Q: What does mBJ give for As2 Mg2 O8 Sr1 (space group No. 147)?
A: The calculated direct gap E$_{g}$,dir is 6.423 eV.

Task: estimate the evGW0@r²SCAN result for HgCr2O4 (space group I41/amd) (-2% biaxial strain in the (100) plane).
Answer: calculated direct gap E$_{g}$,dir 2.253 eV

Task: estimate the GLLB-SC result for spinel cadmium aluminum oxide (space group No. 227) (P = 4 GPa).
Answer: calculated direct gap E$_{g}$,dir 5.173 eV

Q: What does hybrid DFT (HSE06) give for SnZnSeTe (space group Cc)?
A: The calculated direct gap E$_{g}$,dir is 1.059 eV.

Q: What does r²SCAN50 give for Ga1 Hg1 Sb1 Se1 (space group No. 160) (constrained to the HgGaSbTe lattice)?
A: The calculated direct gap E$_{g}$,dir is 1.969 eV.

Q: What does LMBJ give for ordered Cd$_{0.75}$Zn$_{0.25}$Se$_{0.75}$Te$_{0.25}$ (space group No. 6)?
A: The calculated direct gap E$_{g}$,dir is 1.948 eV.

Task: estimate the HSE06+D3(BJ) result for C$_{10}$H$_{10}$Cl$_{2}$HgN$_{6}$O$_{2}$ (space group No. 2) (P = 3 GPa).
Answer: calculated direct gap E$_{g}$,dir 3.255 eV and hole eff. mass (directional harmonic avg.) 1.415 m0

Q: What does hybrid DFT (HSE06) give for C40 chromium disilicide ((0001)-plane biaxial strain: +0.75%)?
A: The calculated direct gap E$_{g}$,dir is 1.607 eV, the total energy per atom referenced to zero strain is 1.711 meV atom⁻¹ and the average in-plane stress (tensile positive) is 3.376 GPa.
As measured, unstrained CrSi2 (P6222) has a smallest direct gap of 0.67 eV (optical absorption).

Q: What does hybrid DFT (HSE06) give for Al1 Au1 Se2 (space group No. 122)?
A: The calculated direct gap E$_{g}$,dir is 1.172 eV and the hole eff. mass (directional harmonic avg.) is 0.348 m0.

Task: estimate the M08-SO result for Hf2Sn3Se10 (space group P-3m1).
Answer: calculated direct gap E$_{g}$,dir 3.435 eV

Q: What does hybrid DFT (HSE06) give for O6 Pb2 Sc1 Ta1 (space group No. 87) (P = 6 GPa)?
A: The calculated direct gap E$_{g}$,dir is 3.447 eV.

Task: estimate the DFT (r2SCAN) result for ordered InP$_{0.25}$Sb$_{0.75}$ (space group No. 121) (constrained to the In$_{4}$AsSb$_{3}$ lattice) (remark: doubtful: the gap is so narrow that the bands may be crossed or inverted).
Answer: calculated direct gap E$_{g}$,dir 0.022 eV

Q: What does B1WC give for Ag1 In1 P2 S5 Se1 (space group No. 1)?
A: The calculated direct gap E$_{g}$,dir is 2.513 eV.

Task: estimate the PBEsol+D3(BJ) result for Br6 C18 (space group No. 43) (P = 1.5 GPa).
Answer: calculated direct gap E$_{g}$,dir 1.427 eV

Task: estimate the DFT (r2SCAN) result for F2 Li1 O4 Sb3 (space group No. 38).
Answer: calculated direct gap E$_{g}$,dir 3.067 eV

Q: What does DFT (PBEsol) give for wurtzite cadmium(II) selenide (space group No. 186) (+4.5% shear, axes [0001] and [11$\bar{2}$0])?
A: The calculated direct gap E$_{g}$,dir is 0.481 eV.
When unstrained CdSe (α, P63mc) is measured, the band gap is 1.74 eV (298 K).